compound  case  functional  remark  quadrupole coupling C_Q of ¹⁷O [MHz]
amorphous InGaZnO4 cooled from the melt at 270 K/ps  O atom (bonded to 2 In and 2 Zn at 1.95 to 2.27 Å), quenched structure 2, no defects  r2SCAN with semicore states  such values missed their lab check; a learned potential made the glass  2.45